At the PBE+D3 level, Ge2SiN4 (Cc) (-1.5% biaxial strain in the (001) plane, other dimensions held) (remark: doubtful) shows a hole mass (harmonic mean over directions) of 1.387 m_e. At the PBE level, a two-dimensional (2D) nanosheet of CaH$_{4}$ZnO$_{4}$ (under an in-plane biaxial strain of -0.5%) (remark: doubtful) shows a hole mass (harmonic mean over directions) of 1.296 m_e. At the mBJ level, GaAl$_{2}$B$_{2}$As$_{5}$ (Imm2) (-2% uniaxial deformation along [100]) shows a hole mass (harmonic mean over directions) of 0.291 m_e. At the PBEsol level, Ba3Hf2SnO9 (P-3m1) (remark: doubtful) shows a hole mass (harmonic mean over directions) of 1.105 m_e.